Ag2TiI6O18 (R-3)
functional: DFT-r2SCAN
root-mean-square displacement of silver along the c axis at 298 K: 0.236 angstrom
r.m.s. amplitude of thermal vibration of Ag transverse to the c-axis at T = 298 K: 0.157 angstrom
root-mean-square displacement of titanium along the c axis at 298 K: 0.118 angstrom
r.m.s. amplitude of thermal vibration of Ti transverse to the c-axis at T = 298 K: 0.103 angstrom
root-mean-square displacement of iodine along the c axis at 298 K: 0.101 angstrom
r.m.s. amplitude of thermal vibration of I transverse to the c-axis at T = 298 K: 0.102 angstrom

monoclinic zirconia (P2₁/c)
functional: DFT-r2SCAN
Zr a-axis RMS displacement at 298 K: 0.056 angstrom
Zr rms displacement from equilibrium along b, ⟨u_b²⟩^(1/2), at 298 K: 0.054 angstrom
root-mean-square displacement of zirconium along the c axis at 298 K: 0.055 angstrom
O a-axis RMS displacement at 298 K: 0.072 angstrom
O rms displacement from equilibrium along b, ⟨u_b²⟩^(1/2), at 298 K: 0.075 angstrom
root-mean-square displacement of oxygen along the c axis at 298 K: 0.074 angstrom

BaAsF5 (P-1)
functional: DFT-r2SCAN
F a-axis RMS displacement at 298 K: 0.147 angstrom
F rms displacement from equilibrium along b, ⟨u_b²⟩^(1/2), at 298 K: 0.157 angstrom
root-mean-square displacement of fluorine along the c axis at 298 K: 0.149 angstrom

Co(CH4N2S)2(SCN)2 (P-1)
functional: r2SCAN+rVV10
N a-axis RMS displacement at 298 K: 0.180 angstrom
N rms displacement from equilibrium along b, ⟨u_b²⟩^(1/2), at 298 K: 0.152 angstrom
root-mean-square displacement of nitrogen along the c axis at 298 K: 0.138 angstrom
H a-axis RMS displacement at 298 K: 0.260 angstrom
H rms displacement from equilibrium along b, ⟨u_b²⟩^(1/2), at 298 K: 0.193 angstrom
root-mean-square displacement of hydrogen along the c axis at 298 K: 0.185 angstrom

Y5Ge3 (P63/mcm)
functional: DFT-r2SCAN
root-mean-square displacement of yttrium along the c axis at 298 K: 0.092 angstrom
r.m.s. amplitude of thermal vibration of Y transverse to the c-axis at T = 298 K: 0.084 angstrom
root-mean-square displacement of germanium along the c axis at 298 K: 0.105 angstrom
r.m.s. amplitude of thermal vibration of Ge transverse to the c-axis at T = 298 K: 0.075 angstrom

CsCrP₂O₇ (P2₁/c)
functional: r2SCAN+U
P a-axis RMS displacement at 298 K: 0.067 angstrom
P rms displacement from equilibrium along b, ⟨u_b²⟩^(1/2), at 298 K: 0.068 angstrom
root-mean-square displacement of phosphorus along the c axis at 298 K: 0.065 angstrom
O a-axis RMS displacement at 298 K: 0.095 angstrom
O rms displacement from equilibrium along b, ⟨u_b²⟩^(1/2), at 298 K: 0.095 angstrom
root-mean-square displacement of oxygen along the c axis at 298 K: 0.097 angstrom

FeSn(BO₃)₂ (P1̄)
functional: r2SCAN+U
B a-axis RMS displacement at 298 K: 0.065 angstrom
B rms displacement from equilibrium along b, ⟨u_b²⟩^(1/2), at 298 K: 0.065 angstrom
root-mean-square displacement of boron along the c axis at 298 K: 0.074 angstrom
O a-axis RMS displacement at 298 K: 0.070 angstrom
O rms displacement from equilibrium along b, ⟨u_b²⟩^(1/2), at 298 K: 0.070 angstrom
root-mean-square displacement of oxygen along the c axis at 298 K: 0.083 angstrom

Na₂WTe₄O₁₂ (C2/c)
functional: DFT-r2SCAN
Te a-axis RMS displacement at 298 K: 0.091 angstrom
Te rms displacement from equilibrium along b, ⟨u_b²⟩^(1/2), at 298 K: 0.101 angstrom
root-mean-square displacement of tellurium along the c axis at 298 K: 0.093 angstrom
O a-axis RMS displacement at 298 K: 0.112 angstrom
O rms displacement from equilibrium along b, ⟨u_b²⟩^(1/2), at 298 K: 0.119 angstrom
root-mean-square displacement of oxygen along the c axis at 298 K: 0.119 angstrom

Nb2Co2AlSb (I-42d)
functional: DFT-r2SCAN
root-mean-square displacement of niobium along the c axis at 298 K: 0.058 angstrom
r.m.s. amplitude of thermal vibration of Nb transverse to the c-axis at T = 298 K: 0.058 angstrom
root-mean-square displacement of cobalt along the c axis at 298 K: 0.060 angstrom
r.m.s. amplitude of thermal vibration of Co transverse to the c-axis at T = 298 K: 0.059 angstrom
root-mean-square displacement of aluminum along the c axis at 298 K: 0.066 angstrom
r.m.s. amplitude of thermal vibration of Al transverse to the c-axis at T = 298 K: 0.069 angstrom

α-indium iodate
functional: DFT-r2SCAN
root-mean-square displacement of indium along the c axis at 298 K: 0.113 angstrom
r.m.s. amplitude of thermal vibration of In transverse to the c-axis at T = 298 K: 0.099 angstrom
root-mean-square displacement of iodine along the c axis at 298 K: 0.117 angstrom
r.m.s. amplitude of thermal vibration of I transverse to the c-axis at T = 298 K: 0.113 angstrom
root-mean-square displacement of oxygen along the c axis at 298 K: 0.150 angstrom
r.m.s. amplitude of thermal vibration of O transverse to the c-axis at T = 298 K: 0.135 angstrom

NaLi2AsO4 (Pmn21)
functional: DFT-r2SCAN
As a-axis RMS displacement at 298 K: 0.072 angstrom
As rms displacement from equilibrium along b, ⟨u_b²⟩^(1/2), at 298 K: 0.083 angstrom
root-mean-square displacement of arsenic along the c axis at 298 K: 0.079 angstrom
O a-axis RMS displacement at 298 K: 0.092 angstrom
O rms displacement from equilibrium along b, ⟨u_b²⟩^(1/2), at 298 K: 0.106 angstrom
root-mean-square displacement of oxygen along the c axis at 298 K: 0.101 angstrom

CaPO₃ (P2₁/c)
functional: DFT-r2SCAN
O a-axis RMS displacement at 298 K: 0.100 angstrom
O rms displacement from equilibrium along b, ⟨u_b²⟩^(1/2), at 298 K: 0.126 angstrom
root-mean-square displacement of oxygen along the c axis at 298 K: 0.113 angstrom

K2HfF6 (C2/c)
functional: DFT-r2SCAN
K a-axis RMS displacement at 298 K: 0.129 angstrom
K rms displacement from equilibrium along b, ⟨u_b²⟩^(1/2), at 298 K: 0.127 angstrom
root-mean-square displacement of potassium along the c axis at 298 K: 0.122 angstrom
Hf a-axis RMS displacement at 298 K: 0.080 angstrom
Hf rms displacement from equilibrium along b, ⟨u_b²⟩^(1/2), at 298 K: 0.093 angstrom
root-mean-square displacement of hafnium along the c axis at 298 K: 0.076 angstrom

thallium tetrachloroaurate (C2/c)
functional: r2SCAN+rVV10
Cl a-axis RMS displacement at 298 K: 0.192 angstrom
Cl rms displacement from equilibrium along b, ⟨u_b²⟩^(1/2), at 298 K: 0.170 angstrom
root-mean-square displacement of chlorine along the c axis at 298 K: 0.174 angstrom

Ba₃P₃N₇ (P2/c)
functional: DFT-r2SCAN
Ba a-axis RMS displacement at 298 K: 0.077 angstrom
Ba rms displacement from equilibrium along b, ⟨u_b²⟩^(1/2), at 298 K: 0.087 angstrom
root-mean-square displacement of barium along the c axis at 298 K: 0.083 angstrom
P a-axis RMS displacement at 298 K: 0.060 angstrom
P rms displacement from equilibrium along b, ⟨u_b²⟩^(1/2), at 298 K: 0.063 angstrom
root-mean-square displacement of phosphorus along the c axis at 298 K: 0.060 angstrom

Ti₅Ga₃ (P6₃/mcm)
functional: DFT-r2SCAN
root-mean-square displacement of titanium along the c axis at 298 K: 0.074 angstrom
r.m.s. amplitude of thermal vibration of Ti transverse to the c-axis at T = 298 K: 0.076 angstrom
root-mean-square displacement of gallium along the c axis at 298 K: 0.089 angstrom
r.m.s. amplitude of thermal vibration of Ga transverse to the c-axis at T = 298 K: 0.069 angstrom

HZO (P2₁/c)
functional: DFT-r2SCAN
O a-axis RMS displacement at 298 K: 0.076 angstrom
O rms displacement from equilibrium along b, ⟨u_b²⟩^(1/2), at 298 K: 0.080 angstrom
root-mean-square displacement of oxygen along the c axis at 298 K: 0.076 angstrom

TiGeMoO6 (P-31c)
functional: r2SCAN+U
root-mean-square displacement of titanium along the c axis at 298 K: 0.082 angstrom
r.m.s. amplitude of thermal vibration of Ti transverse to the c-axis at T = 298 K: 0.063 angstrom
root-mean-square displacement of germanium along the c axis at 298 K: 0.067 angstrom
r.m.s. amplitude of thermal vibration of Ge transverse to the c-axis at T = 298 K: 0.056 angstrom
root-mean-square displacement of molybdenum along the c axis at 298 K: 0.052 angstrom
r.m.s. amplitude of thermal vibration of Mo transverse to the c-axis at T = 298 K: 0.055 angstrom

silver tungsten sulfide (P4̄2m)
functional: r2SCAN+rVV10
root-mean-square displacement of silver along the c axis at 298 K: 0.211 angstrom
r.m.s. amplitude of thermal vibration of Ag transverse to the c-axis at T = 298 K: 0.165 angstrom
root-mean-square displacement of tungsten along the c axis at 298 K: 0.134 angstrom
r.m.s. amplitude of thermal vibration of W transverse to the c-axis at T = 298 K: 0.103 angstrom
root-mean-square displacement of sulfur along the c axis at 298 K: 0.158 angstrom
r.m.s. amplitude of thermal vibration of S transverse to the c-axis at T = 298 K: 0.139 angstrom

Ba₇In(BO₃)₆ (R3̄)
functional: DFT-r2SCAN
root-mean-square displacement of oxygen along the c axis at 298 K: 0.105 angstrom
r.m.s. amplitude of thermal vibration of O transverse to the c-axis at T = 298 K: 0.116 angstrom

Eu(OH)I (C2/m)
functional: DFT-r2SCAN
H a-axis RMS displacement at 298 K: 0.150 angstrom
H rms displacement from equilibrium along b, ⟨u_b²⟩^(1/2), at 298 K: 0.227 angstrom
root-mean-square displacement of hydrogen along the c axis at 298 K: 0.253 angstrom
I a-axis RMS displacement at 298 K: 0.132 angstrom
I rms displacement from equilibrium along b, ⟨u_b²⟩^(1/2), at 298 K: 0.152 angstrom
root-mean-square displacement of iodine along the c axis at 298 K: 0.152 angstrom

Sr₂Ca₃Sb₄ (P2₁/c)
functional: r2SCAN+rVV10
Sr a-axis RMS displacement at 298 K: 0.128 angstrom
Sr rms displacement from equilibrium along b, ⟨u_b²⟩^(1/2), at 298 K: 0.120 angstrom
root-mean-square displacement of strontium along the c axis at 298 K: 0.113 angstrom
Ca a-axis RMS displacement at 298 K: 0.112 angstrom
Ca rms displacement from equilibrium along b, ⟨u_b²⟩^(1/2), at 298 K: 0.107 angstrom
root-mean-square displacement of calcium along the c axis at 298 K: 0.115 angstrom

Th₃Ge₂ (P4/mbm)
functional: DFT-r2SCAN
root-mean-square displacement of thorium along the c axis at 298 K: 0.088 angstrom
r.m.s. amplitude of thermal vibration of Th transverse to the c-axis at T = 298 K: 0.076 angstrom
root-mean-square displacement of germanium along the c axis at 298 K: 0.083 angstrom
r.m.s. amplitude of thermal vibration of Ge transverse to the c-axis at T = 298 K: 0.082 angstrom

Ba6Te2Se3S (C2/m)
functional: r2SCAN+rVV10
Se a-axis RMS displacement at 298 K: 0.110 angstrom
Se rms displacement from equilibrium along b, ⟨u_b²⟩^(1/2), at 298 K: 0.109 angstrom
root-mean-square displacement of selenium along the c axis at 298 K: 0.110 angstrom
S a-axis RMS displacement at 298 K: 0.116 angstrom
S rms displacement from equilibrium along b, ⟨u_b²⟩^(1/2), at 298 K: 0.116 angstrom
root-mean-square displacement of sulfur along the c axis at 298 K: 0.118 angstrom